## CdPdF6 (space group R-3)
r2SCAN results
mean Bader effective charge Q$_{B}$ of Cd: 1.58 e
mean Bader effective charge Q$_{B}$ of Pd: 1.92 e
mean Bader effective charge Q$_{B}$ of F: -0.58 e

## tetragonal Fr$_{2}$PCl$_{5}$ (space group I4mm, #107)
r²SCAN+rVV10 results
mean Bader effective charge Q$_{B}$ of Fr: 0.89 e
mean Bader effective charge Q$_{B}$ of P: 1.28 e
mean Bader effective charge Q$_{B}$ of Cl: -0.61 e